Computed values

ZrSn7O16 (No. 10) by HSE06 => formation energy -1.92 eV per atom
rock-salt LaTe by r²SCAN => formation energy -1.84 eV per atom; vs expt.: formation enthalpy = -279.2 kJ/mol (298 K, Knudsen effusion mass spectrometry)
AgZn3AuO5 (No. 8) by HSE06 => formation energy -0.89 eV per atom
wurtzite-derived orthorhombic ZnSnN2 (No. 33) by HSE06 => formation energy 0.02 eV per atom
Mg6(NO3)(OH)7F4 (No. 4) by r2SCAN+rVV10 => formation energy -2.16 eV per atom
Sr3Nb4O8Te (No. 12) by PBEsol => formation energy -2.60 eV per atom
PbInSeI (No. 59) by r2SCAN+rVV10 => formation energy -0.54 eV per atom
Zn3Al (No. 166) by r²SCAN => formation energy 0.02 eV per atom
LiSr2AlSi2 (No. 72) by PBEsol => formation energy -0.45 eV per atom
CuCd2GaS4 (Cm) by r²SCAN => formation energy -0.69 eV per atom
ZnBe3Se4 (No. 115) by r2SCAN+rVV10 => formation energy -0.90 eV per atom
AgNbMo2Te6 (No. 193) by r2SCAN+rVV10 => formation energy -0.28 eV per atom
YZr3Rh3PtSb4 (R3m) by r²SCAN => formation energy -1.17 eV per atom
Ni3C (No. 167) by r²SCAN => formation energy 0.08 eV per atom; vs expt.: Ni3C (hexagonal, R-3c): formation enthalpy = 36 kJ/mol (298 K)
Mn5Fe2 (C2/c) by r²SCAN => formation energy 0.08 eV per atom
BeSi4S9 (No. 136) by r²SCAN => formation energy -0.80 eV per atom
BaCuOSe (No. 129), spin-paired calculation by r²SCAN => formation energy -1.38 eV per atom
LiBeN (No. 14) by vdW-DF3-opt2 => formation energy -0.97 eV per atom
Co3Si7 (No. 229) by r²SCAN => formation energy -0.24 eV per atom
ScTa2CN2 (No. 166) by revTPSS => formation energy -1.35 eV per atom
TiNbO4 (No. 18) by r2SCAN+U => formation energy -3.07 eV per atom
Y3InC2 (No. 59) by r²SCAN => formation energy -0.44 eV per atom
ScMo2B4P (P-6m2) by r²SCAN => formation energy -0.67 eV per atom
Ag2BiInS4 (No. 13) by r²SCAN => formation energy -0.39 eV per atom